Calculations on neutral N in an interstitial position (N_i) in Zr6CO (R32, no. 155) (32-atom cell) with DFT (r2SCAN) yield a max. displacement of host atoms of 0.091 angstrom.

Calculations on neutral N in an interstitial position (N_i) in Sr2Cu3Al6 (P31m, no. 157) (33-atom cell) with DFT (r2SCAN) yield a max. displacement of host atoms of 0.189 angstrom.

Calculations on a neutral Ag interstitial (Ag_i) in Au3Ag2In3 (C2/m, no. 12) (24-atom cell) with DFT (r2SCAN) yield a max. displacement of host atoms of 2.624 angstrom.

Calculations on a neutral Li interstitial in Cd2SSe (Pm) (24-atom cell) with DFT (r2SCAN) yield a max. displacement of host atoms of 0.132 angstrom.